Calculated properties

When TiWN2 (P4/mmm, no. 123) is calculated with GGA-PBE, the lattice parameter a is 3.047 angstrom, the length of lattice vector c is 4.281 angstrom, the crystal density is 10.85 g/cm³ and the average nearest-neighbour interatomic distance is 2.141 angstrom.